Simulation summary

At the r²SCAN level, an O atom (bonded to 3 In and 1 Ga; 2.88 Å from the defect) at an O vacancy (charge +2; the missing O was bonded to 1 In, 1 Ga and 1 Zn; nearest metals In at 1.9 Å, Zn at 2.0 Å, Ga at 2.5 Å, Ga at 3.1 Å and Ga at 3.3 Å) in amorphous InGaZnO4 cooled from the melt at 270 K/ps (remark: not checked against measurements; a learned potential made the glass; without the cell's charged background, about 0.2 eV higher per unit of positive charge; with the core hole its sign may differ) shows an initial-state chemical shift of the O 1s binding energy from its mean in the defect-free film of 0.36 eV and an initial-state O 1s core-level binding energy shift relative to the same atom in the defect-free structure of 0.40 eV.